Calculated properties

TaNb2Ge2C2(0001) surface (P63/mmc) | r2SCAN | surface energy: 1.07 J/m²